Crystal; Case; Functional; Remark; Difference in gas-referenced transition-state energy between the covered and clean surfaces (covered − clean) [eV]
surface reaction RhF6_ads → RhF5_ads + F_ads on Rh(111) with 6.0 × 10¹⁴ cm⁻² of preadsorbed NH; 1.01 nm² cell; optB88-vdW//rev-vdW-DF2; "the same calculation in rev-vdW-DF2 missed its lab check on clean surfaces' barriers; the layer rearranges into a higher form than its reference, and a lower one may exist; it binds differently on the clean surface"; -0.33
reaction Ru(C2H5)Cp(CO)2* → Ru(C2H5)(CO)2* + (Cp)* on Ru(10-15) precovered with 8.9 CO per nm²; 1.69 nm² cell; r2SCAN+rVV10//rev-vdW-DF2; "the same calculation in rev-vdW-DF2 missed its lab check on clean surfaces' barriers; the barrier may be far too high, as the path may not begin at the reactant's lowest pose; DFT didn't follow the whole path; it binds differently on the clean surface; the clean surface's value is doubtful"; 1.29
the reaction MoO2F2* → MoOF2* + O* on Mo(110) precovered with 14.3 Zn per nm²; 1.12 nm² cell; optB88-vdW//rev-vdW-DF2; "the same calculation in rev-vdW-DF2 missed its lab check on clean surfaces' barriers; the barrier may be too high, as the path starts above the reactants' lowest state; the clean surface was searched harder than the layer"; 4.10